Computed values

[hybrid DFT (HSE06)] TiSiO4 (F222): computed band-gap energy = 5.3 eV
[SevenNet-0 (machine-learned potential)] CdP2 (I4122), [110]–[001] shear strain: +4.5%: total energy per atom referenced to zero strain = 2.315 meV per atom, tangential stress = 0.712 GPa